Calculated properties

With r²SCAN, we obtain for a neutral Sc vacancy in Sc2AgGa (#225) (32-site supercell, all Δμ = 0 relative to the elemental phases) a defect formation energy of 2.19 eV.
With r²SCAN, we obtain for a neutral N vacancy (site 2 of 5) in Sr3Ga3N5 (#2) (44-site supercell, all Δμ = 0 relative to the elemental phases) a defect formation energy of 2.56 eV.